compound; symmetry; method; result
Ag2ZnSnSeS3; Cm; the study of doping limits (r2SCAN, against HSE06's band edges); "n-type doping limit (E_CBM − E_F) 0.132 eV; VBM-referenced Fermi energy at the hole-doping limit -0.01 eV"
orthorhombic CuPtPS2; Cmc21; the study of doping limits (r2SCAN, against HSE06's band edges); "n-type doping limit (E_CBM − E_F) -0.35 eV; VBM-referenced Fermi energy at the hole-doping limit -1.42 eV; doping limit (lesser of n-type and p-type) -1.42 eV"
Sc2GeTe4; C2/m; the study of doping limits (r2SCAN+rVV10, against HSE06's band edges); "n-type doping limit (E_CBM − E_F) 0.61 eV; VBM-referenced Fermi energy at the hole-doping limit 0.38 eV; larger of the doping-limit offsets E_C − E_lim(n) and E_lim(p) − E_V 0.61 eV"
tetragonal CuZn2InSe4; I-42m; the study of doping limits (r2SCAN, against HSE06's band edges); "n-type doping limit (E_CBM − E_F) 0.17 eV; VBM-referenced Fermi energy at the hole-doping limit 0.29 eV; larger of the doping-limit offsets E_C − E_lim(n) and E_lim(p) − E_V 0.29 eV"